When an O atom (bonded to 2 In and 2 Zn; 3.67 Å from the defect) (the lower in coupling of 2 such) at interstitial H (charge +1; as a hydroxyl; nearest metals Zn at 2.5 Å, Zn at 2.5 Å, In at 2.8 Å, In at 2.8 Å and Ga at 2.9 Å) in low-density amorphous InGaZnO4 (5.24 g/cm³) is calculated with LAK on r²SCAN geometries (remark: such values missed their lab check; a learned potential made the glass; includes a lasting rearrangement of the glass), the quadrupole coupling C_Q of ¹⁷O is 0.92 MHz.
When an O atom (bonded to 2 In, 1 Ga and 1 Zn; 2.97 Å from the defect) at an O vacancy holding two H (charge +2; as one H on metal and a hydroxyl; the missing O was bonded to 1 In and 3 Zn; nearest metals Zn at 1.8 Å, In at 2.0 Å, Zn at 2.4 Å, Zn at 2.4 Å and In at 3.6 Å) in amorphous 5:1:6 indium-gallium-zinc oxide is calculated with HSE06 on r²SCAN geometries (remark: such values missed their lab check; a learned potential made the glass; includes a lasting rearrangement of the glass), the quadrupole coupling C_Q of ¹⁷O is -1.84 MHz.
We ran HSE06 on r²SCAN geometries on an O atom (bonded to 1 In and 2 Ga at 1.86 to 2.16 Å) (the higher in coupling of 2 such) in amorphous 1:2:1 indium-gallium-zinc oxide (quenched, defect-free, sample ID 4) (remark: such values missed their lab check; a learned potential made the glass) and found that its quadrupole coupling C_Q of ¹⁷O is 6.07 MHz.
We ran r2SCAN on an O atom (bonded to 2 Ga and 1 Zn; 2.89 Å from the defect) at an O vacancy (charge 0; the missing O was bonded to 2 Ga and 2 Zn; nearest metals Ga at 1.6 Å, Ga at 1.7 Å, Zn at 2.6 Å, Zn at 2.8 Å and Zn at 3.3 Å) in a-Ga-Zn-O (cation ratio Ga:Zn = 1:2) (remark: such values missed their lab check; a learned potential made the glass; includes a lasting rearrangement of the glass) and found that its quadrupole coupling C_Q of ¹⁷O is 4.49 MHz and its field-gradient asymmetry η is 0.87.